Calculated properties

(101)-oriented alpha-cristobalite SiO<sub>2</sub> with 4.9 Q3 Si-OH surface sites per nm², band of the O-H stretch of OH bonded to Hf (the highest in wavenumber of 3 such; one mode per cell) at the reacting site after the step O-Hf(NEtMe)(OH)2* + H2O → O-Hf(OH)3* + HNEtMe (earlier: Hf(NEtMe)4 binds at O-H and loses NEtMe as HNEtMe, then H2O replaces the grafted group's NEtMe with OH, releasing HNEtMe (twice)), cell area 1.6 nm²
functional: r2SCAN+rVV10
remark: not checked against measurements; the product may have lower forms
I<sub>IR</sub> per cell (E ⊥ surface): 110 km/mol